DFT results

r²SCAN with half a core hole gives an O atom (neighbours Ga at 1.85 Å (which has 4 O), Zn at 1.91 Å (4 O), Zn at 1.97 Å (4 O)) in amorphous InGaZnO4 (cooled at 270 K/ps) (defect-free, quenched sample 1, 1 eV broadening, energy scale calibrated to ZnO's measured peak) (remark: such values missed their lab check; a learned potential made the glass) a X-ray absorption onset E_onset at the O K edge (0.25 Mb criterion) of 531.69 eV, a centre of gravity of the oxygen K-edge X-ray absorption spectrum over 528–548 eV of 538.74 eV, a X-ray absorption peak energy E_p (O K edge, 1st of 2 peaks) of 535.8 eV and an O K-edge XAS peak position (peak 2 of 2) of 540.6 eV.